Simulation summary

Task: estimate the rev-vdW-DF2 result for an ordered monolayer of the amine C4H11N (R-NH2 → RNH2*, R = butyl) on bare wurtzite ZnO(10-10) (4.47 molecules per nm², 3 per cell) (remark: this kind of calculation missed its lab check).
Answer: monolayer thickness (top atom of the uncoated surface to top atom of the molecules, excluding H) 5.2 Å

Q: What does rev-vdW-DF2 give for an ordered monolayer of the carboxylic acid C19H38O2 (R-COOH → RCOO* + H*, R = octadecyl, H* on a surface anion) on pristine AlN(10-10) (Γ = 4.32 molecules nm⁻², 2/cell) (remark: this kind of calculation missed its lab check)?
A: The monolayer thickness (top atom of the uncoated surface to top atom of the molecules, excluding H) is 20.7 Å.

Task: estimate the rev-vdW-DF2 result for an ordered monolayer of the phosphonic acid C10H6F17O3P (R-PO(OH)2 → RPO3H* + H*, R = 1H,1H,2H,2H-perfluorodecyl, H* on a surface anion) on adsorbate-free rutile-type SnO$_2$(110) (Γ = 1.86 molecules nm⁻², 2/cell) (remark: this kind of calculation missed its lab check; sensitive to the slab's thickness; protons moved, so the layer isn't quite the equation's product).
Answer: monolayer thickness (top atom of the uncoated surface to top atom of the molecules, excluding H) 9.2 Å

Task: estimate the rev-vdW-DF2 result for an ordered monolayer of the phosphonic acid C4H11O3P (R-PO(OH)2 → RPO3H* + ½ H2, R = butyl) on pristine ZrN(100) (Γ = 3.18 molecules nm⁻², 1/cell) (remark: this kind of calculation missed its lab check).
Answer: monolayer thickness (top atom of the uncoated surface to top atom of the molecules, excluding H) 5.8 Å

Q: What does rev-vdW-DF2 give for an ordered monolayer of the carboxylic acid C7H5F9O2 (R-COOH → RCOO* + ½ H2, R = 1H,1H,2H,2H-perfluorohexyl) on pristine Au(111) (Γ = 2.75 molecules nm⁻², 1/cell) (remark: this kind of calculation missed its lab check; without the herringbone reconstruction)?
A: The monolayer thickness (top atom of the uncoated surface to top atom of the molecules, excluding H) is 8.8 Å.

Q: What does rev-vdW-DF2 give for an ordered monolayer of the alcohol C18H38O (R-OH → RO* + H*, R = octadecyl, H* on a surface anion) on pristine GaN(10-10) (Γ = 2.43 molecules nm⁻², 2/cell) (remark: this kind of calculation missed its lab check)?
A: The monolayer thickness (top atom of the uncoated surface to top atom of the molecules, excluding H) is 11.1 Å.

Q: What does rev-vdW-DF2 give for an ordered monolayer of the phosphonic acid C18H39O3P (R-PO(OH)2 → RPO3H* + ½ H2, R = octadecyl) on pristine Pt(111) (Γ = 4.28 molecules nm⁻², 2/cell) (remark: this kind of calculation missed its lab check)?
A: The monolayer thickness (top atom of the uncoated surface to top atom of the molecules, excluding H) is 21.0 Å.

Q: What does rev-vdW-DF2 give for an ordered monolayer of the phosphonic acid C12H11O3P (R-PO(OH)2 → RPO3H* + ½ H2, R = biphenyl-4-yl) on bare Rh(111) (4.6 molecules per nm², 2 per cell) (remark: this kind of calculation missed its lab check)?
A: The monolayer thickness (top atom of the uncoated surface to top atom of the molecules, excluding H) is 11.3 Å.

Q: What does rev-vdW-DF2 give for an ordered monolayer of the carboxylic acid C13H26O2 (R-COOH → RCOO* + ½ H2, R = dodecyl) on pristine Al(111) (Γ = 4.15 molecules nm⁻², 2/cell) (remark: this kind of calculation missed its lab check)?
A: The monolayer thickness (top atom of the uncoated surface to top atom of the molecules, excluding H) is 13.8 Å.